hydroxylated monoclinic HfO2(-111), with 2.3 terminal OH, 2.3 bridging OH and 2.3 H2O per nm², F atom (bonded to 2 Hf of the surface; accepting an H bond from O) of reacted hexafluorobutadiene (split into F (on Hf) and C4F5 (on O)), coverage 0.76 per nm²
functional: HSE06 ΔSCF on r2SCAN+rVV10 geometries
remark: not checked against measurements; other products may be lower
F 1s CLS relative to the F atom bonded to C in gas-phase C4F6, d(F–C) 1.31 Å: -5.22 eV